Simulation summary

- clean AlN(101̄0) slab, surface Al atom (bonded to 3 N, and to N of the adsorbate; 0.1 Å above the adsorbate-free surface's top heavy atom) beside reacted HfCp(NMe2)3 (split into C9H17HfN2 (on Al and N) and C2H6N (on Al)), coverage 0.59 per nm²: r2SCAN+rVV10 (remark: other products may be lower) shortest Al–N bond 1.81 Å, maximum Al–N bond length 1.98 Å, Al–N bond length to the adsorbate 1.88 Å